First-principles data

crystal & symmetry & case & functional & remark & result \\
\hline
chalcopyrite copper indium ditelluride & - & silicon on the copper site, substituted fraction x = 1/8 & optB88-vdW & - & computed energy of the lowest unoccupied state relative to the highest occupied state 0.000 eV \\
In₇As₅Sb₂ & I-4m2 & neutral indium-site vacancy (site 4 of 4), 28 atoms per supercell & PBEsol & - & computed energy of the lowest unoccupied state relative to the highest occupied state 0.000 eV \\
Lu₄PtCd & F-43m & neutral platinum-site vacancy, 24 atoms per supercell & WC & - & computed energy of the lowest unoccupied state relative to the highest occupied state 0.000 eV \\
NaCl-type tin(II) selenide & - & niobium on the tin site, x_Nb = 6.25% & r2SCAN0 & doubtful: the moment doesn't fit the electron count, so bands are partly filled on this k-mesh & computed energy of the lowest unoccupied state relative to the highest occupied state 0.000 eV; total magnetic moment per cell 3.25 Bohr magnetons; maximum atom-resolved spin moment 2.114 Bohr magnetons \\
stannite Cu₂HgSnTe₄ & - & lithium on the mercury site, substituted fraction x = 1/5 & r²SCAN & - & computed energy of the lowest unoccupied state relative to the highest occupied state 0.000 eV \\
Ru₄Al₇Sb & P-1 & two widely spaced dopants & HSE06 & - & computed energy of the lowest unoccupied state relative to the highest occupied state 0.000 eV \\
caesium tetraiodomercurate (Cs₂HgI₄) & P2₁ & selenium on the iodine site (site 3 of 4), substituted fraction x = 1/16 & DSH & - & computed energy of the lowest unoccupied state relative to the highest occupied state 2.723 eV; total magnetic moment per cell 1 Bohr magnetons; maximum atom-resolved spin moment 0.575 Bohr magnetons \\
Mg2Hg3Zn2Te7 & P1 & In substituting for Zn (site 1 of 2), 1 in 4 & LDA & - & computed energy of the lowest unoccupied state relative to the highest occupied state 0.000 eV \\
Be₃CdZn₂Te₆ & P3m1 & chlorine on the tellurium site (site 2 of 6), substituted fraction x = 1/24 & HSE06 & - & computed energy of the lowest unoccupied state relative to the highest occupied state 0.000 eV \\
lead zirconate titanate 50/50 (Pb₂ZrTiO₆) & R3m & gold on the lead site (site 2 of 2), substituted fraction x = 1/8 & HSE06 & - & computed energy of the lowest unoccupied state relative to the highest occupied state 1.807 eV; total magnetic moment per cell 1 Bohr magnetons; maximum atom-resolved spin moment 0.421 Bohr magnetons \\
Mg₃Cd₃Se₄Te₂ & P3m1 & antimony on the tellurium site (next to 4 Cd), substituted fraction x = 1/8 & HSE06 & - & computed energy of the lowest unoccupied state relative to the highest occupied state 0.000 eV \\
RhTe₆I₃ & R-3c & nickel on the rhodium site, substituted fraction x = 1/4 & HSE06 & - & computed energy of the lowest unoccupied state relative to the highest occupied state 0.301 eV; total magnetic moment per cell 1 Bohr magnetons; maximum atom-resolved spin moment 1.066 Bohr magnetons \\